First-principles data

interstitial O in amorphous In-Ga-Zn oxide (In:Ga:Zn = 3:1:2), charge 0, as a peroxide ion, with O bonded to Zn at 1.93 Å, In at 2.44 Å, and O bonded to In at 2.27 Å, In at 2.31 Å, In at 2.32 Å by r²SCAN (remark: a learned potential made the glass) -> r(O–O) 1.477 angstrom, highest harmonic wavenumber of the defect with the host atoms frozen 876 cm^-1, mean Bader charge on those oxygen atoms -0.71 e
an interstitial O2 molecule in amorphous Ga-Zn oxide (Ga:Zn = 2:1), charge -2, as a peroxide ion, with O bonded to Ga at 1.90 Å, Zn at 2.03 Å, and O bonded to Ga at 2.05 Å, Zn at 2.08 Å, Zn at 2.16 Å, Zn at 2.41 Å by r²SCAN (remark: a learned potential made the glass) -> r(O–O) 1.491 angstrom, highest harmonic wavenumber of the defect with the host atoms frozen 876 cm^-1, mean Bader charge on those oxygen atoms -0.72 e